AM05 run on SnCu3, (0001)-cut slab, ca. 8 Å thick, outermost tin exchanged for aluminum finished: WF = 4.65 eV